Formula & Space group & Case & Functional & Remark & net spin moment [μB per atom] \\
\hline
BaLa2V5 & P63/mmc, no. 194 & - & GGA-PBE & - & 0.00 \\
MnFe3 & P2/m, no. 10 & applied [001]–[010] shear of +1.12% & GGA-PBEsol & - & 1.75 \\
EuPd4Bi12 & Im-3, no. 204 & - & PBE+U & - & 0.42 \\
PbFe2TiO6 & R3, no. 146 & - & LDA & - & 0.00 \\
RuBiO3 & R-3, no. 148 & - & HSE06 & - & 0.20 \\
hexagonal FeSe & P63/mmc & +1.5% biaxial strain in the (0001) plane & GGA-PBE & - & 1.21 \\
ZrVN2 & P-3m1, no. 164 & - & r²SCAN & - & 0.38 \\
PtNi2 & I4/mmm & -1.6% uniaxial strain along [110] & GGA-PBE & - & 0.55 \\
La2RuCuSb4 & P-4m2, no. 115 & -1% (100) biaxial strain & GGA-PBE & - & 0.04 \\
MnFePd3Ni3 & Amm2 & +3% biaxial strain in the (001) plane, other dimensions held & GGA-PBEsol & - & 1.21 \\
Sr3HfMn2O9 & P4/mmm, no. 123 & - & LDA & not the ground state & 0.40 \\
Sn2VSiGe4 & Pm, no. 6 & at the lattice parameters of Sn2PbSiGe4 & GGA-PBEsol & - & 0.13 \\